Computed values

- zinc-blende InAs, neutral As vacancy (VAs), 32-atom supercell: PBEsol average outward breathing displacement of the defect's nearest neighbours -0.304 Å, maximum displacement of a host atom from its unrelaxed position 0.304 Å
- TaTiC$_{2}$ (tantalum titanium carbide) in P4/mmm, (110) slab, film thickness 8.8 Å: r²SCAN vacuum work function 3.81 eV
- Sc-Au compound ScAu$_{3}$ in P6$_{3}$/mmc: AM05 density of states within about 0.4 eV of the Fermi energy 0.515 states/eV per atom
- rutile (TiO$_{2}$), (110) slab, film thickness 9.7 Å: LDA E$_{surf}$ 1.07 J m-2; vs expt.: TiO2 (rutile, P42/mnm): mean surface energy = 2.2 J/m² (surface enthalpy)
- InGa$_{2}$P$_{3}$ (indium gallium phosphide) in Cmc2$_{1}$, (110) slab, film thickness 11.7 Å: PBE average nearest-neighbor distance ⟨d$_{NN}$⟩ 2.381 Å, geometric slab thickness excluding atomic radii 11.17 Å, shortest interatomic distance 2.285 Å
- BaSr$_{4}$Ta$_{2}$Nb$_{2}$O$_{15}$ in P3m1: SevenNet-l3i5+D3(BJ) (machine-learned potential) maximum phonon frequency at Γ (simulation cell) 861.9 cm⁻¹
- SnSiGe2O8 in P2: HSE06 (remark: doubtful: it includes the strain energy of another functional's geometry) mixing energy relative to SnGe$_{3}$O$_{8}$ and SnSi$_{3}$O$_{8}$ in the P2 structure -7.011 meV per atom
- SnGeSe$_{4}$ in I-4, at a (001) biaxial strain of +1.5%: PBE lattice constant a 6.284 Å, lattice parameter c 9.846 Å
- InGaSbBi in R3m, neutral Sb vacancy (VSb), 28-atom supercell: r2SCAN+D4 density of states within about 0.4 eV of the Fermi energy 0.287 states/eV per atom
- GaAl$_{2}$P$_{3}$ (gallium aluminum phosphide) in I-4m2, (100) slab, film thickness 5.8 Å: LDA (remark: doubtful: it includes the strain energy of another functional's geometry) E$_{surf}$ 1.15 J m-2
- tetragonal BaNi$_{2}$As$_{2}$(100), film thickness 4.2 Å: PBE density of states within about 0.2 eV of the Fermi energy 0.621 states/eV per atom
- AsPV2O8 in Amm2: PBE net magnetic moment μ 0.33 μB per atom